With r2SCAN+rVV10, we obtain for a Ti atom (in I3Ti; bonded to 3 I, and to Cl of the surface) of reacted TiI4 (split into ClI3Ti (with Cl from the slab, with no bond to the surface) and I (on Si)) on Cl-terminated Si(100)-(2×1) (one Cl per dimer atom) (adsorbate coverage of 0.85 per nm²) (remark: other products may be lower) a shortest Ti-I bond distance of 2.54 Å, a longest Ti-I bond distance of 2.55 Å, a Ti–Cl bond length to the surface of 2.18 Å and a height along the surface normal, measured from the adsorbate-free slab's topmost heavy atom of 3.9 Å.